Calculated properties

cubic Ca1 F2 (Fm-3m), cleavage fracture on (100) planes, fluorite-type structure / r2SCAN (remark: this method missed its lab check; may depend on the slab's thickness; leaves out plastic flow and lattice trapping) / Griffith fracture toughness K_Ic (min. over crack front orientations) 0.494 MPa m^0.5 / mode I critical stress intensity factor from the Griffith criterion, maximized over crack-front directions 0.498 MPa m^0.5
HfO2 (Pca21), cleavage on the (010) plane, polar orthorhombic structure, axes b < c < a / r2SCAN (remark: this method missed its lab check; leaves out plastic flow and lattice trapping) / Griffith fracture toughness K_Ic (min. over crack front orientations) 1.13 MPa m^0.5 / mode I critical stress intensity factor from the Griffith criterion, maximized over crack-front directions 1.19 MPa m^0.5
hexagonal Cd (P63/mmc), cleavage fracture on (0001) planes / r2SCAN (remark: this method missed its lab check; leaves out plastic flow and lattice trapping) / Griffith critical stress intensity factor K_Ic 0.151 MPa m^0.5
orthorhombic Cu3 Sn1 (Pmmn), cleavage fracture on (001) planes, D0a structure, axes b < c < a / r2SCAN (remark: this method missed its lab check; leaves out plastic flow and lattice trapping) / Griffith fracture toughness K_Ic (min. over crack front orientations) 0.439 MPa m^0.5 / mode I critical stress intensity factor from the Griffith criterion, maximized over crack-front directions 0.471 MPa m^0.5